First-principles data

MACE-MPA-0 (machine-learned potential) predicts that ReSbBr in #187 (remark: doubtful: it includes the strain energy of another functional's geometry) has a formation energy of 0.5 eV per atom.
non-SCC DFTB (tight binding) predicts that SiO₂ in #1 (-1% biaxial strain in the (001) plane) has an energy relative to the unstrained cell of 0.590 meV/atom and a mean in-plane stress, positive in tension of -0.543 GPa.
GGA-PBEsol gives AgNi in #123 (-2.4% uniaxial strain along [001]) a lattice constant a of 2.723 Å, a lattice constant c of 3.613 Å, a density of 10.32 g/cm³, a mean distance to the nearest neighbour of 2.640 Å, a shortest distance from Ni to its first shell of neighbours of 2.640 Å and a longest distance from Ni to its first shell of neighbours of 2.723 Å.
GGA-PBE predicts that Cr₃TaCN₃ in #156 (remark: doubtful: it includes the strain energy of another functional's geometry) has a formation energy of -0.4 eV per atom.